Calculated properties

With r²SCAN+rVV10, we obtain for U2PaK3S6 (space group C2/m, monoclinic) a DOS at EF with SOC of 0.26 per eV per atom.
With r²SCAN, we obtain for TaLaRa2O6 (space group C2/m, monoclinic) a me* of 0.72 m0.
Calculations on In4NiMg (space group I4/mcm, tetragonal) with r²SCAN yield an elastic stiffness C11 of 97.5 GPa, an elastic stiffness C12 of 40.3 GPa, an elastic stiffness C13 of 48.1 GPa, an elastic stiffness C33 of 100 GPa, an elastic stiffness C44 of 21.8 GPa and an elastic stiffness C66 of 26.4 GPa.
Calculations on Al3Pt5La2 (space group Ibam, orthorhombic) with r²SCAN yield an unscreened Drude plasma frequency ħω_p of 2.68 eV, a smallest principal Drude plasma energy ħω_p of 2.50 eV, a first (lowest) plasmon energy of 11.68 eV, a plasmonic figure of merit −ε′/ε″ at 633 nm of 0.30, an opaque-surface solar absorptance α_sol of 40 % and a VLT (10 nm film) of 33 %.